{"formula": "HfZrNb2O8", "sg": "No. 121", "xc": "PBE", "remark": "doubtful: it includes the strain energy of another functional's geometry", "energy of mixing ΔE_mix (reference states: ZrNbO4 and HfNbO4, both in space group P-4m2) [meV atom⁻¹]": 0.308}